Q: What does MACE-MPA-0 (machine-learned potential) give for TaAu2 in I4/mmm?
A: The average volume per atom is 17.4 Å3/atom.

Task: estimate the DFT-PBEsol result for MnInCd in Pmmm.
Answer: magnetization M 0.00 Bohr magnetons per atom

Q: What does DFT-HSE06 give for Y2Pt6B in Fm-3m?
A: The average volume per atom is 16.2 Å3/atom.

Q: What does DFT-PBEsol give for SrAuZn2Sn in Imm2?
A: The average volume per atom is 21.8 Å3/atom.

Q: What does DFT-HSE06 give for ZnMn3Te4 in R3m (remark: not the ground state)?
A: The magnetization M is 1.88 Bohr magnetons per atom.

Q: What does DFT-HSE06 give for KLi2SbSe3S in Cm?
A: The calculated band gap Eg is 2.42 eV.

Q: What does DFT-PBEsol give for SrZn2GaSi in I4mm (+1.6% [100] uniaxial strain)?
A: The average volume per atom is 19.1 Å3/atom.

Q: What does MS-B86bl give for SrB2C2 in P4/mbm?
A: The ΔEf is -0.32 eV/atom.

Q: What does mBEEF give for ZrMo2N3 in P4/nmm?
A: The mean density of states in a window of roughly ±0.4 eV centred on EF is 0.506 states/eV per atom.

Task: estimate the vdW-DF3-opt1 result for YFCl2 in P6_3/mmc.
Answer: wavenumber of the lowest-lying optical phonon at the Brillouin zone centre (negative if imaginary) 25.92 cm⁻¹

Task: estimate the DFT-PBEsol result for Cs2Sb2STe2Se in P1 (using the Rb2Sb2STe2Se cell parameters).
Answer: wavenumber of the lowest-lying optical phonon at the Brillouin zone centre (negative if imaginary) 17.26 cm⁻¹

Q: What does HSE12s give for CaMg2Cd2 in I4/mmm?
A: The average volume per atom is 26.5 Å3/atom.